Computed values

With r2SCAN+rVV10, we obtain for a gain peak (mostly the symmetric C-H stretch of CH3 bonded to C) in the infrared difference spectrum (after less before, reacting groups only, field normal to the surface, 20 cm-1 line width) of the step O-H* + Mo(NtBu)2(NMe2)2 → O-Mo(NtBu)2(NMe2)* + HNMe2 on hydroxylated (101) face of α-cristobalite SiO2 with 4.9 OH nm⁻² present as single silanols (cell area 1.6 nm²) (remark: such values missed their lab check in r2SCAN+rVV10; the product may have lower forms) a harmonic normal-mode frequency of 3016 cm⁻¹.

With r2SCAN+rVV10, we obtain for the band of the symmetric N-H stretch of hydrogen-bonded NH2 bonded to Si (one mode per cell) at the reacting site before the step N-MoCl4* + NH3 → N-MoCl3(NH2)* + HCl (earlier: MoCl5 binds at N-H and loses Cl as HCl; one surface proton had also moved) on β-Si3N4(0001) covered with NH2 (6.0 nm⁻²) and NH (6.0 nm⁻²) (cell area 1.5 nm²) (remark: such values missed their lab check in r2SCAN+rVV10) a harmonic normal-mode frequency of 3469 cm⁻¹ and a harmonic frequency with H replaced by D of 2510 cm⁻¹.